Si0.5Ge0.5(100)-(2×1), with one Cl on each dimer atom, etch step Cl2(g) → 2 Cl (together on the site's own Si), with the surface's Ge-Si (the named bond) and Si-Cl parted (the first reaction of Cl2 near the Si-Ge back bond of (*Ge)(*Si)SiCl2; once the site has reacted with 1 Cl2), 1.22 nm² cell | r2SCAN+rVV10 (remark: this method missed its lab check on barriers; a higher saddle may lie on the way; another bond may react more easily; includes the strain of a crowded layer; one random arrangement of the alloy) | ΔE‡ relative to the adsorbed state 0.74 eV | transition-state energy relative to the separated reactants 0.53 eV | activation energy of the reverse reaction 2.75 eV | overall barrier height, max(E_j − E_i) for state j after state i 0.74 eV
Si(110), with one H on each top Si atom, reaction Si-H* + SnCl4 → Si-SnCl3* + HCl, 1.25 nm² cell | optB88-vdW//r2SCAN+rVV10 (remark: r2SCAN+rVV10 missed its lab check on barriers) | ΔE‡ (from the adsorbed state) 1.76 eV | transition-state energy relative to the separated reactants 1.29 eV
amorphous SiO2 terminated with free OH groups at 1.4 per nm², etch step (*O)2SiF2 + Cl2(g) → (*O)SiClF2 + *OCl (Cl2 breaking the Si-O back bond; once the site has reacted with 1 HF), reacting Si: initial d(Si-F) = 1.58, 1.58 Å, d(Si-O) = 1.59, 1.60 Å, 1.59 Å bond broken, 1.45 nm² supercell | rev-vdW-DF2//r2SCAN+rVV10 (remark: r2SCAN+rVV10 missed its lab check on barriers; a lower path may exist; one patch of a glass that a learned potential made; one site of one small amorphous model; the surface is metastable, as it has a lower form) | intrinsic activation barrier (referenced to the adsorbed reactants) 2.78 eV | transition-state energy relative to the separated reactants 2.42 eV | reverse barrier height 1.25 eV | E_a,overall (largest value of later-state energy minus earlier-state energy) 2.78 eV
β-Si3N4(0001) terminated with 6.0 NH2 and 6.0 NH groups per nm², reaction N-GaEt2* + NH3 → N-GaEt(NH2)* + C2H6 (co-reactant's ligand exchange; following N-H* + GaEt3 → N-GaEt2* + C2H6; the grafted Ga is bonded to one N and one NH2 of the surface), 1.50 nm² simulation cell | ωB97M-V//r2SCAN+rVV10 (remark: r2SCAN+rVV10 missed its lab check on barriers) | transition-state energy relative to the adsorbed state 1.71 eV | transition-state energy relative to the separated reactants 1.29 eV | reverse reaction barrier measured from an intermediate 2.51 eV
H-terminated 4H-SiC(0001) (one H per surface Si atom), etch step (*C)3SiH + CH3(g) → (*C)3Si• + CH4(g) (CH3• taking H), lateral cell size: 0.98 nm² | r2SCAN+rVV10 (remark: this method missed its lab check on barriers; on the hexagonally stacked one of this polytype's two terraces; semilocal DFT tends to lower or remove radicals' barriers) | intrinsic activation barrier (referenced to the adsorbed reactants) 0.15 eV | transition-state energy relative to the separated reactants 0.07 eV | ΔE‡_rev (adsorbed products → TS) 0.88 eV | overall energy barrier (largest increase from any state to a subsequent one, including desorption) 0.15 eV
hydroxylated m-ZrO2(-111), bridging OH coverage 4.5 nm⁻², reaction Ru(dmbd)(CO)3 → RuC9H10O3* (in which its C bonds to the surface's O; Ru(dmbd)(CO)3 = tricarbonyl(2,3-dimethylbutadiene)ruthenium), 1.33 nm² periodic slab model | optB88-vdW//r2SCAN+rVV10 (remark: r2SCAN+rVV10 missed its lab check on barriers) | ΔE‡ (from the adsorbed state) 0.97 eV | transition-state energy relative to the separated reactants -0.03 eV
a-TiO2 slab with 4.1 surface OH per nm², reaction HfCp2Me2 → Hf(C5H5)2Me* + Me* (HfCp2Me2 = bis(cyclopentadienyl)dimethylhafnium), 1.46 nm² periodic slab model | rev-vdW-DF2//r2SCAN+rVV10 (remark: r2SCAN+rVV10 missed its lab check on barriers; a lower path may exist; one patch of a glass that a learned potential made) | ΔE‡ (from the adsorbed state) 0.53 eV | transition-state energy relative to the separated reactants -0.37 eV
H-terminated Ge(001)-(2×1) except at the reaction site, reaction Cl* + H* → HCl(g) (recombinative desorption; both atoms leave one Ge atom) with both atoms from the first of two neighbouring top atoms that aren't dimerised (GeH-Cl and GeH-H), 2.56 nm² simulation cell | HSE06-D3(BJ)//r2SCAN+rVV10 (remark: r2SCAN+rVV10 missed its lab check on barriers) | reaction barrier 2.00 eV | ΔE‡_rev (adsorbed products) 0.74 eV
a-HfO2 slab with 6.7 surface OH per nm², reaction O-H* + AsH3 → O-AsH2* + H2, 1.19 nm² periodic slab model | r2SCAN+rVV10 (remark: this method missed its lab check on barriers; a lower path may exist; one patch of a glass that a learned potential made) | ΔE‡ (from the adsorbed state) 2.37 eV | transition-state energy relative to the separated reactants 1.84 eV
amorphous Al2O3 with 7.2 OH per nm², reaction Hf(OtBu)4 → Hf(OtBu)3* + OtBu* (Hf(OtBu)4 = tetrakis(tert-butoxo)hafnium), 2.22 nm² cell | rev-vdW-DF2//r2SCAN+rVV10 (remark: r2SCAN+rVV10 missed its lab check on barriers; includes a surface proton's move; one patch of a glass that a learned potential made; the saddle may be that of another motion; the slab has a lower form) | ΔE‡ (from the adsorbed state) 0.92 eV
pristine (100) surface of TiN, reaction MoOCl4 → MoOCl3* + Cl* at a full inhibitor layer of acetylacetone (enol) (bound by Hacac → C5H7O2* + ½ H2; 3.4 per nm²), 1.78 nm² periodic slab model | optB88-vdW//r2SCAN+rVV10 (remark: not checked against measurements; its electronic state is in doubt; the adsorbed precursor is ionized, so this holds only at about one per cell) | ΔE‡ (from the adsorbed state) 1.65 eV
Cu2O(100) with 5.6 bridging OH/nm² (model of native copper oxide), reaction O-H* + HfCpCl3 → O-Hf(C5H5)Cl2* + HCl (HfCpCl3 = trichloro(cyclopentadienyl)hafnium), 1.43 nm² periodic slab model | r2SCAN+rVV10 (remark: this method missed its lab check on barriers; includes a rearrangement of the surface) | ΔE‡ (from the adsorbed state) 0.75 eV